Computed values

1. monoclinic In₂GaPAs₂ (space group #8): PET-MAD-S 1.6 (machine-learned potential) Debye temperature (elastic) 279.4 K
2. tetragonal ordered CdSe₀.₅S₀.₅ (space group #115): PET-OMAD-S+D3(BJ) (machine-learned potential) Debye temperature (elastic) 182.9 K